Simulation summary

r2SCAN+rVV10 predicts that a surface O atom (bonded to 2 Ga, and to Si of the adsorbate; level with the adsorbate-free surface's top heavy atom) beside reacted Si2H6 (split into H5Si2 (on O) and H (on Ga)) on bare (010) face of beta-Ga2O3 (adsorption density 0.73 nm⁻²) (remark: the surface is metastable, as it has a lower form; other products may be lower) has a shortest bond length O-Ga of 1.96 Å, a longest bond length O-Ga of 2.00 Å and a bond length O-Si (to the adsorbate) of 1.66 Å.